amorphous In-Ga-Zn-O (In:Ga:Zn = 4:2:3), O atom (bonded to 2 In and 1 Zn; 3.12 Å from the defect) at an O vacancy (charge 0; the missing O was bonded to 2 In and 2 Zn; nearest metals Zn at 1.8 Å, In at 1.9 Å, Zn at 2.1 Å, In at 2.4 Å and Ga at 3.4 Å) by DFT-r2SCAN (remark: not checked against measurements; a learned potential made the glass; with the core hole its sign may differ) → O 1s binding energy shift in the initial-state approximation, relative to the O mean in the pristine film -0.03 eV, defect-induced initial-state shift in the O 1s binding energy of the same atom 0.11 eV
gaseous W(iPr)Cl5, name: pentachloro(isopropyl)tungsten by binary-encounter-Bethe (BEB) theory on G0W0 levels//ωB97X-D3(BJ) (remark: not checked against measurements) → total electron-impact ionization cross section at 70 eV 31.5 Å², total electron-impact ionization cross section at 100 eV 30.2 Å², total electron-impact ionization cross section at 200 eV 23.3 Å², total electron-impact ionization cross section at 500 eV 13.4 Å², total electron-impact ionization cross section at 1000 eV 8.05 Å²